Formula  Case  Theory  Remark  Al 2p3/2 binding energy (referenced to the vacuum level of the adsorbate-free surface, calibrated to one measured line) [eV]
hydroxylated α-Al2O3(1-102), with 4.1 terminal OH and 4.1 bridging OH per nm²  surface Al atom (bonded to 5 O, and to O of the adsorbate; 1.7 Å below the adsorbate-free surface's top heavy atom) beside intact adsorbed acetic acid, coverage 0.82 per nm²  r2SCAN ΔSCF on r2SCAN+rVV10 geometries  its calibration, in a metal, may not carry over; a bond of the surface opens  78.93